First-principles data

Within r2SCAN ΔSCF on r2SCAN+rVV10 geometries, a Cl atom (in Cl3HW; bonded to W; Cl-W 2.32 Å; one of 2 alike) of the adsorbed product of the step O-WCl4* + AlHMe2 → O-WHCl3* + AlMe2Cl (earlier: WCl5 binds at O-H and loses Cl as HCl) on silanol-terminated SiO2 (α-cristobalite, (101) face) with 4.9 single ≡Si–OH sites per nm² (0.61 nm⁻² coverage) (remark: not checked against measurements; the product may have lower forms) is found to have a Cl 2p3/2 binding energy minus that of Cl bonded to H in gaseous HCl of -3.25 eV, a Cl 2p3/2 BE shift, initial-state part (reference: Cl bonded to H in gas-phase HCl) of -0.78 eV and an electronic relaxation part of the chlorine 2p3/2 XPS shift, referenced to Cl attached to H in HCl vapour of -2.47 eV. A Cl atom (bonded to Zr, and to Hf of the surface) of intact adsorbed ZrCl4 on fluorinated (-111) surface of monoclinic HfO2 with 18.3 F atoms per nm² (0.76 nm⁻² coverage) was studied in r2SCAN ΔSCF on r2SCAN+rVV10 geometries (remark: not checked against measurements; the surface is metastable, as it has a lower form; partly dissociated, with a bond stretched by over 18%), where its Cl 2p3/2 binding energy minus that of Cl bonded to Zr in gaseous ZrCl4 equals -1.25 eV, its Cl 2p3/2 BE shift, initial-state part (reference: Cl bonded to Zr in gas-phase ZrCl4) equals -0.09 eV and its electronic relaxation part of the chlorine 2p3/2 XPS shift, referenced to Cl attached to Zr in ZrCl4 vapour equals -1.16 eV. A Cl atom (bonded to In, and to Ir of the surface; one of 2 alike) of intact adsorbed InCl3 on Ir(111) surface with a 1/4 ML (2×2) oxygen overlayer in fcc hollow sites (0.98 nm⁻² coverage) was studied in PBEsol ΔSCF on r2SCAN+rVV10 geometries (remark: not checked against measurements; partly dissociated, with a bond stretched by over 18%), where its ΔBE(Cl 2p3/2) vs. Cl bonded to In in InCl3(g) (adsorbate-free surface work function Φ added) equals -2.63 eV. A Cl atom (bonded to B, and to Si of the surface; one of 2 alike) of intact adsorbed BCl3 on β-Si3N4 (10-10) surface without adsorbates (0.76 nm⁻² coverage) was studied in PBEsol ΔSCF on r2SCAN+rVV10 geometries (remark: not checked against measurements; at best metastable, as a reacted form is lower; a bond of the surface opens), where its Cl 2p3/2 binding energy minus that of Cl bonded to B in gaseous BCl3 equals 0.13 eV.